When GaMoSbSe5 (P1) is calculated with r2SCAN+rVV10, the heat of formation is -0.55 eV atom⁻¹. When orthorhombic Ag2WMg (#51) is calculated with r2SCAN, the heat of formation is -0.04 eV atom⁻¹. We ran r2SCAN+rVV10 on Ga4SnO8 (C2/m) (no spin) and found that its heat of formation is -2.09 eV atom⁻¹. We ran r2SCAN on SrCa2RuH8 (P-3m1) and found that its heat of formation is -0.63 eV atom⁻¹. When YV2O5 (P21/c) is calculated with r2SCAN+U, the heat of formation is -3.01 eV atom⁻¹. We ran r2SCAN on cubic PtBaO3 (#221) and found that its heat of formation is -1.52 eV atom⁻¹. When monoclinic Nb2Ag2S5 (#12) is calculated with r2SCAN+rVV10, the heat of formation is -0.84 eV atom⁻¹. We ran r2SCAN+rVV10 on monoclinic SnNiY2Se6 (#12) and found that its heat of formation is -1.18 eV atom⁻¹.